DFT results

compound	system	functional	remark	leading-edge position of the O K-edge XAS at σ_abs = 0.25 Mb [eV]	centroid energy of the O K-edge absorption spectrum between 528 and 548 eV [eV]	O K-edge XAS peak position (1st of 4 peaks) [eV]	O K-edge photoabsorption peak location (no. 2 of 4) [eV]	position of the 3rd of 4 oxygen K-edge X-ray absorption peaks [eV]	O K-edge XAS peak position (4th of 4 peaks) [eV]
low-density amorphous InGaZnO4 (5.53 g/cm³)	O atom (neighbours Ga at 1.91 Å (which has 5 O), Zn at 1.92 Å (4 O), In at 2.13 Å (5 O)), melt-quench model no. 2, without defects, 1 eV smearing, energy calibration from the experimental ZnO peak position	r²SCAN with a full core hole	such values missed their lab check; a learned potential made the glass	531.42	538.86	534.0	535.6	540.9	544.4